Simulation summary

Crystal & Space group & Method & Result \\
\hline
Mn$_{2}$RuIr & P4/mmm, tetragonal & r²SCAN & resistivity times mean free path along worst axis 12.3 ×10⁻¹⁶ Ω m² \\
RhZn & C2/m, monoclinic & r²SCAN & resistivity times mean free path along worst axis 18.8 ×10⁻¹⁶ Ω m² \\
YV$_{6}$Sn$_{4}$ & R-3m, rhombohedral & r²SCAN & resistivity times mean free path along worst axis 49.3 ×10⁻¹⁶ Ω m² \\
HgMnTe2 & R3m & r²SCAN+rVV10 & resistivity times mean free path along worst axis 26.8 ×10⁻¹⁶ Ω m²; spin polarisation of current 60 % \\
Ca5La & P4/mmm & r²SCAN & resistivity times mean free path along worst axis 35.4 ×10⁻¹⁶ Ω m²; spin polarisation of current -37 % \\
CaLaPdPt & Amm2, orthorhombic & r²SCAN & resistivity times mean free path along worst axis 20.3 ×10⁻¹⁶ Ω m² \\
SrCoRuP$_{2}$ & I-4m2, tetragonal & r²SCAN & resistivity times mean free path along worst axis 50.7 ×10⁻¹⁶ Ω m² \\
YPd$_{2}$Al$_{9}$ & I4$_{1}$/amd, tetragonal & r²SCAN & resistivity times mean free path along worst axis 22.7 ×10⁻¹⁶ Ω m² \\
HfNb$_{2}$Au & P4mm, tetragonal & r²SCAN & resistivity times mean free path along worst axis 12.1 ×10⁻¹⁶ Ω m² \\
LaAu$_{4}$GaAl$_{8}$ & I4/mmm, tetragonal & r²SCAN & resistivity times mean free path along worst axis 36.5 ×10⁻¹⁶ Ω m² \\
Ca$_{3}$Ru$_{2}$Ge$_{4}$ & C2/m, monoclinic & r²SCAN & resistivity times mean free path along worst axis 54.1 ×10⁻¹⁶ Ω m² \\
Sr$_{2}$CoGaN & P4/mmm, tetragonal & r²SCAN & resistivity times mean free path along worst axis 35.4 ×10⁻¹⁶ Ω m² \\
Ba2CuGa2 & C2/m & r²SCAN & resistivity times mean free path along worst axis 33.8 ×10⁻¹⁶ Ω m² \\
Nb$_{3}$Mo$_{3}$AlSn & R3, rhombohedral & r²SCAN & resistivity times mean free path along worst axis 39.4 ×10⁻¹⁶ Ω m² \\
B6C & R-3m & r²SCAN & resistivity times mean free path along worst axis 77.4 ×10⁻¹⁶ Ω m² \\
Ba3ScIn4 & P4/mmm & r²SCAN & resistivity times mean free path along worst axis 47.8 ×10⁻¹⁶ Ω m² \\
YNi$_{4}$ZnAl$_{2}$ & R-3m, rhombohedral & r²SCAN & resistivity times mean free path along worst axis 20.9 ×10⁻¹⁶ Ω m² \\
Pd14AuGe & Amm2 & r²SCAN & resistivity times mean free path along worst axis 17.6 ×10⁻¹⁶ Ω m²; spin polarisation of current 4 % \\
BaAg2Bi2 & P21/m & r²SCAN+rVV10 & resistivity times mean free path along worst axis 96.3 ×10⁻¹⁶ Ω m² \\
La$_{3}$Co$_{7}$Ni$_{2}$ & R-3m, rhombohedral & r²SCAN & resistivity times mean free path along worst axis 157 ×10⁻¹⁶ Ω m²; spin polarisation of current 14 % \\
Hf$_{3}$Zr$_{7}$Ga$_{3}$Sb$_{3}$ & P-62m, hexagonal & r²SCAN & resistivity times mean free path along worst axis 35.5 ×10⁻¹⁶ Ω m² \\
Rh$_{2}$GaAl & Pmma, orthorhombic & r²SCAN & resistivity times mean free path along worst axis 18.6 ×10⁻¹⁶ Ω m² \\
Mg$_{3}$Pd$_{12}$In & P4/mmm, tetragonal & r²SCAN & resistivity times mean free path along worst axis 14.8 ×10⁻¹⁶ Ω m² \\
Ba8Au2In3 & Cmmm & r²SCAN & resistivity times mean free path along worst axis 38.3 ×10⁻¹⁶ Ω m² \\